DFT results

- rock-salt YSb (Fm-3m), (001) surface, 18.4 Å film: PET-OMat-S (machine-learned potential) γ_surf 0.52 J/m²
- KGaF4 (I-4m2), (100) surface, 11.2 Å film: LAK (remark: doubtful: it includes the strain energy of another functional's geometry) γ_surf 0.14 J/m²
- GaCsS₂-mC16(001), 8.3 Å thick film: PBEsol+D3 (remark: doubtful: it includes the strain energy of another functional's geometry) γ_surf 0.55 J/m²
- In₅P₃Sb₂(11-20) (R3m), 6.5 Å thick film: DFT (PBEsol) γ_surf 0.53 J/m²
- HgCd₂SeTe₂(11-20) (P3m1), 9.0 Å thick film: SCAN (remark: doubtful: it includes the strain energy of another functional's geometry) γ_surf 0.20 J/m²
- TiHf₂CN₂(001) (I4/mmm), 13.7 Å thick film: r²SCAN+SOC γ_surf 1.16 J/m²
- Mo₂W₅(110) (C2/m), 12.9 Å thick film: vdW-DF-C09 (remark: doubtful: it includes the strain energy of another functional's geometry) γ_surf 4.05 J/m²
- FeKSe₂(001) (C2/c), 7.8 Å thick film: DFT (PBE) (remark: not the ground state) γ_surf 0.41 J/m²
- argutite (germanium(IV) oxide), (110) facet, 15.7 Å thick film: PBEsol+D3(BJ) (remark: doubtful: it includes the strain energy of another functional's geometry) γ_surf 1.41 J/m²
- wurtzite AlN (P63mc), (10-10) surface, 16.2 Å film: PET-OMAD-S (machine-learned potential) γ_surf 2.27 J/m²
- Na2TaNbO6 (R-3), (11-20) surface, 11.1 Å film: WC (remark: doubtful: it includes the strain energy of another functional's geometry) γ_surf 1.10 J/m²
- pyrite-type palladium diselenide(110), 6.6 Å thick film: SevenNet-0 (machine-learned potential) γ_surf 0.16 J/m²
- Ga₂PSb(11-20) (R3m), 6.1 Å thick film: PET-OMAD-S (machine-learned potential) γ_surf 0.58 J/m²
- NbTi₅N₆(100) (C2/m), 4.5 Å thick film: DFT (PBE) (remark: doubtful: it includes the strain energy of another functional's geometry) γ_surf 2.83 J/m²
- AlGaInP₃(11-20) (P3m1), 7.9 Å thick film: DFT-LDA (remark: doubtful: it includes the strain energy of another functional's geometry) γ_surf 0.89 J/m²
- MoW₂Si₆(110) (C2/m), 8.5 Å thick film: r2SCAN meta-GGA (remark: doubtful: it includes the strain energy of another functional's geometry) γ_surf 2.44 J/m²
- hexagonal lithium iodide(10-10), 11.9 Å thick film: PET-MAD-S 1.6+D3(BJ) (machine-learned potential) γ_surf 0.23 J/m²
- Sn₂Ni₃Ag₂(001) (C2/m), 15.2 Å thick film: DFT (PBE) γ_surf 0.99 J/m²
- chalcopyrite silver gallium disulfide(110), 6.1 Å thick film: DFT (PBE) γ_surf 0.35 J/m²
- Cs2BrCl (R-3m), (11-20) surface, 5.0 Å film: DFT (PBE) (remark: doubtful: it includes the strain energy of another functional's geometry) γ_surf 0.14 J/m²
- In₃NAs₂(11-20) (P3m1), 6.0 Å thick film: MACE-MPA-0 (machine-learned potential) γ_surf 0.38 J/m²
- Ti₅HfN₆(100) (C2/m), 13.6 Å thick film: DFT (PBEsol) γ_surf 2.95 J/m²
- WMo2 (I4/mmm), (110) surface, 6.6 Å film: EAM (force field) γ_surf 2.32 J/m²
- NiTiSi₄(11-20) (R-3m), 7.3 Å thick film: DFT (PBEsol) γ_surf 1.64 J/m²